{"formula": "propane adsorbed on hydroxylated α-Al2O3(0001), with 15.3 bridging OH per nm²", "case": "coverage 0.73 per nm², intact", "xc": "rev-vdW-DF2//r2SCAN+rVV10", "remark": "not checked against measurements", "adsorption energy, defined as E(adsorbate/surface) − E(surface) − E(free adsorbate) [eV]": -0.30}
{"formula": "SF6 adsorbed on Si(111), with one H on each top Si atom", "case": "coverage 0.87 per nm², intact", "xc": "HSE06-D3//r2SCAN+rVV10", "remark": "not checked against measurements", "adsorption energy, defined as E(adsorbate/surface) − E(surface) − E(free adsorbate) [eV]": -0.18}